DFT results

Compound & Symmetry & System & Method & Result \\
\hline
MgCuO2 & I4mm & - & LDA & lowest q = 0 optical phonon frequency ν$_{opt}$ (minus sign if imaginary) 121.3 cm^-1 \\
intermetallic NbW$_7$ & P4/mmm & at 16 GPa & PBEsol & density of electronic states g(E) within roughly 0.2 eV on either side of the Fermi level 0.370 states/eV per atom \\